Task: estimate the transition-state theory on r2SCAN+rVV10 result for the reaction Ru(EtCp)2 → Ru(EtCp)* + EtCp* (Ru(EtCp)2 = bis(ethylcyclopentadienyl)ruthenium) at a full inhibitor layer of 1,3-diisopropylimidazol-2-ylidene (bound by IiPr → IiPr*; 1.3 per nm²), less one molecule per cell, on bare (111) face of copper (surface cell area 1.48 nm², p = 10 Pa) (remark: not checked against measurements; with estimated vibrations).
Answer: Arrhenius activation energy for reaction from the adsorbed state (250 °C) 2.00 eV, log10 of the attempt frequency for reaction from the adsorbed state in s⁻¹ at 250 °C 13.9, log10[k(250 °C)/s⁻¹] for the adsorbed precursor state reacting -5.4, log k_b (base 10, backward reaction, s⁻¹) at 250 °C -3.3 and log10 of the reactive sticking probability at 250 °C -13.0

Task: estimate the transition-state theory on r2SCAN+rVV10 result for the reaction O-H* + Hf(MeCp)2Me(OMe) → O-Hf(MeCp)2Me* + MeOH (Hf(MeCp)2Me(OMe) = methoxo(methyl)bis(methylcyclopentadienyl)hafnium) on (101) surface of α-cristobalite SiO₂ with 4.9 single Si-OH groups per nm² (surface cell area 1.63 nm², p = 10 Pa) (remark: this method missed its lab check on sticking probabilities).
Answer: Arrhenius activation energy for reaction from the adsorbed state (250 °C) 0.28 eV, log10 of the attempt frequency for reaction from the adsorbed state in s⁻¹ at 250 °C 10.8, log10[k(250 °C)/s⁻¹] for the adsorbed precursor state reacting 8.2, log k_b (base 10, backward reaction, s⁻¹) at 250 °C 4.6 and log10 of the reactive sticking probability at 250 °C -1.5

Task: estimate the transition-state theory on optB88-vdW//r2SCAN+rVV10 result for the reaction Ru(tmm)(CO)3 → Ru(tmm)(CO)2* + CO* (Ru(tmm)(CO)3 = tricarbonyl(trimethylenemethane)ruthenium) at a full inhibitor layer of benzoic acid (bound by PhCOOH → C7H5O2* + ½ H2; 5.6 per nm²), less one molecule per cell, on bare TiN(100) (1.78 nm² cell, gas at 10 Pa) (remark: not checked against measurements; from a constrained structure, not a true saddle; other bonds change too; with estimated vibrations).
Answer: Arrhenius activation energy for reaction from the adsorbed state (250 °C) 4.26 eV, log10[k(250 °C)/s⁻¹] for the adsorbed precursor state reacting -29.7 and log10 of the reactive sticking probability at 250 °C -43.4

Task: estimate the transition-state theory on rev-vdW-DF2//r2SCAN+rVV10 result for the reaction [C4H9S]* + MoCl5 → Cl* + [C4H9S]MoCl4 at a full inhibitor layer of butanethiol (bound by BuSH → C4H9S* + ½ H2; 5.3 per nm²) on (110) face of tungsten with a half monolayer of atomic oxygen adsorbed in threefold hollow positions (2×1 periodicity) (surface cell area 1.70 nm², p = 10 Pa) (remark: not checked against measurements; a higher saddle may lie on the way; an inhibitor lifts off the surface, over an unknown barrier; each molecule is taken to wait as the bound ion; from a constrained structure, not a true saddle; the adsorbed precursor is ionized, so this holds only at about one per cell; with estimated vibrations).
Answer: Arrhenius activation energy for reaction from the adsorbed state (400 °C) 1.75 eV and log10[k(400 °C)/s⁻¹] for the adsorbed precursor state reacting -0.7

Task: estimate the transition-state theory on ωB97M-V//r2SCAN+rVV10 result for the reaction HfCl4 → HfCl3* + Cl* on amorphous Al₂O₃ bearing 7.2 fluorine atoms per square nanometer (surface cell area 1.11 nm², p = 10 Pa) (remark: r2SCAN+rVV10 missed its lab check on sticking probabilities; an unconfirmed saddle; includes a rearrangement of the surface; one patch of a glass that a learned potential made; the slab has a lower form; with estimated vibrations).
Answer: Arrhenius activation energy for reaction from the adsorbed state (250 °C) 0.23 eV and log10[k(250 °C)/s⁻¹] for the adsorbed precursor state reacting 11.2

Task: estimate the transition-state theory on optB88-vdW//r2SCAN+rVV10 result for the reaction Ru(acac)3 → C15H20O6Ru* + H* (by C-H scission; Ru(acac)3 = tris(acetylacetonato)ruthenium) at a full inhibitor layer of bis(dimethylamino)dimethylsilane (bound by SiMe2(NMe2)2 → SiC6H17N2* + ½ H2; 1.9 per nm²), less one molecule per cell, on bare Ru(0001) (1.57 nm² cell, gas at 10 Pa) (remark: not checked against measurements; from a constrained structure, not a true saddle; the top may be a constrained point on the way into the layer; with estimated vibrations).
Answer: Arrhenius activation energy for reaction from the adsorbed state (250 °C) 1.00 eV, log10[k(250 °C)/s⁻¹] for the adsorbed precursor state reacting 2.5, log k_b (base 10, backward reaction, s⁻¹) at 250 °C -1.6 and log10 of the reactive sticking probability at 250 °C -3.2

Q: What does transition-state theory on HSE06-D3(BJ)//r2SCAN+rVV10 give for the reaction O-[C2H6ClSi]* + Hf(NMe2)4 → O-Hf(NMe2)3* + [C2H6ClSi]NMe2 (Hf(NMe2)4 = tetrakis(dimethylamido)hafnium) at a full inhibitor layer of dichlorodimethylsilane (bound by SiMe2Cl2 + H* → SiC2H6Cl* + HCl; 3.3 per nm²) on amorphous HfO₂ surface bearing 6.7 OH groups per nm² (surface cell area 1.19 nm², p = 10 Pa) (remark: not checked against measurements; a higher saddle may lie on the way; an unconfirmed saddle; one patch of a glass that a learned potential made; with estimated vibrations)?
A: The Arrhenius activation energy for reaction from the adsorbed state (250 °C) is 1.65 eV, the log10[k(250 °C)/s⁻¹] for the adsorbed precursor state reacting is -5.2 and the log10 of the reactive sticking probability at 250 °C is -17.9.

Q: What does transition-state theory on rev-vdW-DF2//r2SCAN+rVV10 give for the reaction Mo(CO)6 → Mo(CO)5* + CO on GaN(0001), with OH on three in four of the top Ga atoms and H2O on the rest (1.05 nm² cell, gas at 10 Pa) (remark: this method missed its lab check on sticking probabilities; the polar slab has an unscreened field; the slab has a lower form)?
A: The Arrhenius activation energy for reaction from the adsorbed state (250 °C) is 1.43 eV, the log10[k(250 °C)/s⁻¹] for the adsorbed precursor state reacting is -1.0, the log k_b (base 10, backward reaction, s⁻¹) at 250 °C is 6.1 and the log10 of the reactive sticking probability at 250 °C is -15.5.

Task: estimate the transition-state theory on HSE06-D3(BJ)//r2SCAN+rVV10 result for the reaction C2H3O2* + H2 → AcOH + H* at a full inhibitor layer of acetic acid (bound by AcOH + OH* → C2H3O2* + H2O; 4.1 per nm²) on Mo native oxide, modeled as a-MoO₃ with 4.1 OH/nm² (surface cell area 1.46 nm², p = 10 Pa) (remark: r2SCAN+rVV10 missed its lab check on layers' densities and losses; an upper limit; from a constrained structure, not a true saddle; one patch of a glass that a learned potential made; the reference surface relaxed to a lower form; with estimated vibrations).
Answer: Arrhenius activation energy for reaction from the adsorbed state (250 °C) 1.05 eV, log10[k(250 °C)/s⁻¹] for the adsorbed precursor state reacting 1.6 and log10 of the reactive sticking probability at 250 °C -11.2

Task: estimate the transition-state theory on optB88-vdW//r2SCAN+rVV10 result for the reaction Ru(EtCp)2 → Ru(EtCp)* + EtCp* (Ru(EtCp)2 = bis(ethylcyclopentadienyl)ruthenium) on clean distorted cubic-phase TaN(100) (surface cell area 1.54 nm², p = 10 Pa) (remark: r2SCAN+rVV10 missed its lab check on sticking probabilities; a higher saddle may lie on the way; a structure isn't fully relaxed; its electronic state is in doubt; the ideal slab's distortion is peculiar to this cell; the saddle may be that of another motion).
Answer: Arrhenius activation energy for reaction from the adsorbed state (250 °C) 0.81 eV, log10[k(250 °C)/s⁻¹] for the adsorbed precursor state reacting 4.6, log k_b (base 10, backward reaction, s⁻¹) at 250 °C -7.8 and log10 of the reactive sticking probability at 250 °C -3.2

Task: estimate the transition-state theory on r2SCAN+rVV10 result for the reaction [C4H9S]* + MoO2Cl2 → Cl* + [C4H9S]MoO2Cl at a full inhibitor layer of butanethiol (bound by BuSH + OH* → C4H9S* + H2O; 5.8 per nm²) on La₂O₃(0001) (hexagonal, hydroxylated, 10.0 OH/nm²) (surface cell area 1.20 nm², p = 10 Pa) (remark: not checked against measurements; from a constrained structure, not a true saddle; the constraint may raise the top; the slab has a lower form; the surface has many forms, and lower ones may exist; with estimated vibrations).
Answer: Arrhenius activation energy for reaction from the adsorbed state (400 °C) 1.17 eV, log10 of the attempt frequency for reaction from the adsorbed state in s⁻¹ at 400 °C 11.3, log10[k(400 °C)/s⁻¹] for the adsorbed precursor state reacting 2.5 and log10 of the reactive sticking probability at 400 °C -12.6

Q: What does transition-state theory on rev-vdW-DF2//r2SCAN+rVV10 give for the reaction N-H* + Ru(EtCp)2 → N-Ru(EtCp)* + EtCpH (Ru(EtCp)2 = bis(ethylcyclopentadienyl)ruthenium) at a full inhibitor layer of phenol (bound by phenol → C6H5O* + H*; 1.7 per nm²), less one molecule per cell, on amorphous Si3N4 with 4.3 NH2 and 4.3 NH per nm² (1.16 nm² cell, gas at 10 Pa) (remark: not checked against measurements; an unconfirmed saddle; its edge-sharing tetrahedra may be unusually reactive; one patch of a glass that a learned potential made; the slab has a lower form; with estimated vibrations)?
A: The Arrhenius activation energy for reaction from the adsorbed state (250 °C) is 2.23 eV, the log10[k(250 °C)/s⁻¹] for the adsorbed precursor state reacting is -8.6, the log k_b (base 10, backward reaction, s⁻¹) at 250 °C is 9.5 and the log10 of the reactive sticking probability at 250 °C is -20.3.

Q: What does transition-state theory on r2SCAN+rVV10 give for the reaction O-H* + MoCl5 → O-MoCl4* + HCl at a full inhibitor layer of ethanol (bound by EtOH + OH* → C2H5O* + H2O; 4.7 per nm²), less one molecule per cell, on amorphous Ta₂O₅ surface bearing 4.7 OH groups per nm² (surface cell area 1.27 nm², p = 10 Pa) (remark: not checked against measurements; a surface atom is drawn up, over an unknown barrier; from a constrained structure, not a true saddle; one patch of a glass that a learned potential made; the inhibitors move aside, over an unknown barrier; the slab has a lower form; the top may be a constrained point on the way into the layer; with estimated vibrations)?
A: The Arrhenius activation energy for reaction from the adsorbed state (400 °C) is 1.07 eV, the log k_b (base 10, backward reaction, s⁻¹) at 400 °C is 5.0 and the log10 of the reactive sticking probability at 400 °C is -2.9.

Task: estimate the transition-state theory on r2SCAN+rVV10 result for the reaction O-[C3H9Si]* + HfCl4 → O-HfCl3* + [C3H9Si]Cl at a full inhibitor layer of (dimethylamino)trimethylsilane (bound by SiMe3(NMe2) + H* → SiC3H9* + C2H7N; 2.8 per nm²) on wurtzite CoO(0001) with 5.7 bridging OH per nm² (a model of native cobalt oxide) (surface cell area 1.40 nm², p = 10 Pa) (remark: not checked against measurements; with estimated vibrations).
Answer: Arrhenius activation energy for reaction from the adsorbed state (250 °C) 1.02 eV, log10 of the attempt frequency for reaction from the adsorbed state in s⁻¹ at 250 °C 10.1, log10[k(250 °C)/s⁻¹] for the adsorbed precursor state reacting 0.2 and log10 of the reactive sticking probability at 250 °C -14.1

Q: What does transition-state theory on r2SCAN+rVV10 give for the reaction O-H* + MoCl5 → O-MoCl4* + HCl at a full inhibitor layer of 3-hexyne (bound by hexyne + H* → C6H11*; 2.7 per nm²), less one molecule per cell, on OH-terminated a-WO₃ (4.1 OH/nm²) as a model for tungsten native oxide (surface cell area 1.46 nm², p = 10 Pa) (remark: not checked against measurements; from a constrained structure, not a true saddle; one patch of a glass that a learned potential made; the products lie above the transition state; with estimated vibrations)?
A: The Arrhenius activation energy for reaction from the adsorbed state (400 °C) is 0.97 eV, the log10 of the attempt frequency for reaction from the adsorbed state in s⁻¹ at 400 °C is 14.0, the log10[k(400 °C)/s⁻¹] for the adsorbed precursor state reacting is 6.8 and the log10 of the reactive sticking probability at 400 °C is -5.2.

Task: estimate the transition-state theory on r2SCAN+rVV10 result for the reaction Ru(tmm)(CO)3 → C7H5O3Ru* + H* (by C-H scission, on the surface's metal atoms; Ru(tmm)(CO)3 = tricarbonyl(trimethylenemethane)ruthenium) on Mo(110), with half a layer of O in threefold hollows (2×1) (1.12 nm² cell, gas at 10 Pa) (remark: this method missed its lab check on sticking probabilities; a lower, reacted state exists; the saddle may be that of another motion).
Answer: Arrhenius activation energy for reaction from the adsorbed state (250 °C) 1.06 eV, log10 of the attempt frequency for reaction from the adsorbed state in s⁻¹ at 250 °C 14.2, log10[k(250 °C)/s⁻¹] for the adsorbed precursor state reacting 4.0, log k_b (base 10, backward reaction, s⁻¹) at 250 °C 1.9 and log10 of the reactive sticking probability at 250 °C -5.7

Task: estimate the transition-state theory on optB88-vdW//r2SCAN+rVV10 result for the reaction RuH(chd)(CO)2* + H2 → RuH(chd)(CO)(H2)* + CO on Si(100)-(2×1), with one H on each dimer atom, carrying the product of Ru(chd)(CO)3 → Ru(chd)(CO)2* + CO (1.18 nm² cell, gas at 10 Pa) (remark: not checked against measurements; an unconfirmed saddle; other bonds change too; the saddle may be that of another motion; with estimated vibrations).
Answer: Arrhenius activation energy for reaction from the adsorbed state (250 °C) 1.81 eV, log10[k(250 °C)/s⁻¹] for the adsorbed precursor state reacting -7.7, log k_b (base 10, backward reaction, s⁻¹) at 250 °C 10.3 and log10 of the reactive sticking probability at 250 °C -20.1